Calculated properties

Ba$_3$Se$_2$Po(10$\bar{1}$0) surface (space group P$\bar{3}$m1, trigonal), 4.1 Å film; DFT (PBEsol); ionisation energy 3.5 eV
CdAl4As4Se (space group R3m), Ge substituting for As (site 1 of 4), 1 in 16; DFT-LDA (remark: doubtful: the moment doesn't fit the electron count, so bands are partly filled on this k-mesh); net magnetic moment of the simulation cell (spin only) 0.556 μB; largest on-site spin moment 0.223 μB
Hf$_2$Nb$_3$TiC$_6$(1 0 0) surface (space group C2/m, monoclinic), 9.5 Å film; vdW-DF-C09 (remark: doubtful); density of states N(E) averaged over approximately E$_F$ ± 0.2 eV 0.442 states/eV per atom
Ca$_2$Ta$_2$O$_7$ (space group Fd$\bar{3}$m, cubic), point defect C$_\text{O}$ (next to 4 Ca), 1 in 28; DSH; calculated largest spacing between adjacent energy levels near the Fermi level 2.177 eV; calculated occupied-unoccupied gap 2.177 eV; net magnetic moment of the simulation cell (spin only) 2 μB; largest on-site spin moment 1.325 μB
tetradymite-type Sb$_2$SeTe$_2$ (space group R$\bar{3}$m, rhombohedral), point defect Bi$_\text{Sb}$, 1 in 14; HSE06+D3(BJ) (remark: doubtful: it includes the strain energy of another functional's geometry); substitution energy -0.3 eV
Ti5Ta5Si6 (space group Amm2); DFT (PBEsol); density of states N(E) averaged over approximately E$_F$ ± 0.4 eV 0.716 states/eV per atom
SrHN(1 0 0) surface (space group I4mm, tetragonal), 9.4 Å film; optB88-vdW; calculated E$_g$ (direct) 0.187 eV
Rh$_9$BiP$_5$ (space group P1, triclinic), close pair; HISS; density of states N(E) averaged over approximately E$_F$ ± 0.4 eV 0.271 states/eV per atom
Mg$_2$Sc$_2$Ag$_3$ (space group R$\bar{3}$m, rhombohedral); r2SCAN meta-GGA; lattice parameter a 4.826 Å; c 21.36 Å; ρ 5.342 g/cm^3; nearest-neighbor distance averaged over all atoms 2.742 Å; minimum interatomic distance 2.686 Å
double perovskite La$_2$FeCoO$_6$ (space group R$\bar{3}$, rhombohedral); HSE12; largest on-site spin moment 4.158 μB
ordered MgTe$_{0.75}$S$_{0.25}$ (space group Cm, monoclinic); LAK; ΔE$_f$ -1.1 eV atom⁻¹
Sr$_2$Pd$_4$As$_3$ (space group I$\bar{4}$m2, tetragonal); DFT-LDA; calculated bandgap energy 0.0 eV
MgNiSn2 (space group Cmmm), (100) surface, 6.9 Å film; GAM; work function 4.0 eV
MgPdF$_4$(0 1 0) surface (space group Cmmm, orthorhombic), 13.3 Å film; MS0 (remark: doubtful: it includes the strain energy of another functional's geometry); specific surface energy 0.0 J/m^2
BaMgAg (space group Fmmm, orthorhombic); r2SCAN+rVV10; density of states N(E) averaged over approximately E$_F$ ± 0.4 eV 0.720 states/eV per atom
Sc$_3$Ir$_3$Ge$_2$Si (space group P31m, trigonal), point defect Sc$_\text{Ir}^{×}$, 27-atom cell, from the pure elements; HSE06 hybrid DFT (remark: doubtful: it includes the strain energy of another functional's geometry); ΔE$_f$ 1.0 eV
BaIn3Bi2 (space group C2/m), (110) surface, 10.6 Å film; r2SCAN meta-GGA; specific surface energy 0.4 J/m^2
VSiC2 (space group P3m1), neutral C vacancy (site 1 of 6), 48-atom cell, from the pure elements; r2SCAN meta-GGA; ΔE$_f$ 1.4 eV
Mg$_3$ZnLa$_4$Sn$_4$ (space group C2/m, monoclinic); r2SCAN+SOC; ΔE$_f$ -0.7 eV atom⁻¹
Zr$_2$TiSnO$_8$ (space group Pmma, orthorhombic); r2SCAN+rVV10 (remark: doubtful: it includes the strain energy of another functional's geometry); ΔE$_f$ -3.2 eV atom⁻¹
Nb4NiAs (space group P4/mcc), Ta substituting for Nb, 1 in 16; HSE06 hybrid DFT; density of states N(E) averaged over approximately E$_F$ ± 0.4 eV 0.567 states/eV per atom
Sc$_2$PdCu (space group Fm$\bar{3}$m, cubic), point defect V$_\text{Cu}^{×}$, 32-atom cell; HSE06 hybrid DFT; density of states N(E) averaged over approximately E$_F$ ± 0.4 eV 0.561 states/eV per atom
BaO(10$\bar{1}$0) surface (space group P6$_3$/mmc, hexagonal), 3.9 Å film; HSE06 hybrid DFT; calculated E$_g$ (direct) 2.853 eV [lab value: bulk BaO (NaCl type, Fm-3m): smallest direct gap 3.98 eV (single crystal, 2 K, direct gap at X point)]
α-Zn$_3$P$_2$, point defect Au$_\text{Zn}$ (site 2 of 3), 1 in 24; r2SCAN meta-GGA (remark: doubtful: the result may have an error that comes from the set-up or the analysis); doped-site bond distance d$_{avg}$, averaged over the 4 nearest neighbours 2.493 Å
Cu2CdGeTe4 (space group I-42m), Na substituting for Cd, 1 in 4; DFT (PBEsol); calculated occupied-unoccupied gap 0.000 eV
Mg$_2$Cd$_2$Hg$_4$Te$_7$Se (space group I4mm, tetragonal); PET-OMat-S (machine-learned potential); G$_H$ 16.95 GPa; E$_{VRH}$ 44.87 GPa; highest Γ-point phonon frequency of the simulation cell 205.5 cm^-1; Poisson's ratio (Hill) 0.324; longitudinal wave speed c$_L$ in a polycrystal 2.934 km s⁻¹; v$_t$ (polycrystal) 1.498 km s⁻¹
HfTi$_2$Ge$_2$ (space group P4/mbm, tetragonal), point defect V$_\text{Hf}^{×}$, 30-atom cell, from the pure elements; HSE06 hybrid DFT (remark: doubtful: it includes the strain energy of another functional's geometry); ΔE$_f$ 3.4 eV
ordered Hf$_{0.5}$Zr$_{0.5}$S$_2$ (space group C2/c, monoclinic); optB88-vdW; calculated largest spacing between adjacent energy levels near the Fermi level 0.956 eV; calculated occupied-unoccupied gap 0.956 eV
BaAgAl$_3$ (space group I4mm, tetragonal); r2SCAN+SOC; density of states N(E) averaged over approximately E$_F$ ± 0.4 eV 0.424 states/eV per atom
Nb$_5$SiAs$_2$ (space group C2/c, monoclinic), point defect Nb$_\text{As}^{×}$, 32-atom cell; r2SCAN+D3(BJ)-ATM; density of states N(E) averaged over approximately E$_F$ ± 0.4 eV 0.527 states/eV per atom
V$_3$Mn (space group Pm$\bar{3}$n, cubic), point defect Vac$_\text{V}^{×}$, 32-atom cell; DFT (PBEsol); density of states N(E) averaged over approximately E$_F$ ± 0.4 eV 1.099 states/eV per atom
TaW$_2$Mo$_4$ (space group Cm, monoclinic); r2SCAN meta-GGA; calculated bandgap energy 0.0 eV